Calculated properties

Crystal, Space group, Functional, Result
AgBiPtTe3, Pnma, r2SCAN+rVV10, Drude plasma energy ħΩ_p 1.72 eV; square root of the mean-square Fermi velocity 4.38 ×10⁵ m/s; product of electrical resistivity ρ and carrier mean free path λ 80.1 ×10⁻¹⁶ Ω m²; lowest Drude plasma frequency 1.24 eV; Drude plasma energy (maximum over directions) 2.09 eV; ρλ along the most favorable axis 56.7 ×10⁻¹⁶ Ω m²
Mg3Ag3Ga2, "P-62m, #189", r²SCAN, C_abs/V of a small sphere in water (400–700 nm) 11 μm²/μm³; C_abs/V of a small sphere in water (700–1350 nm) 2.4 μm²/μm³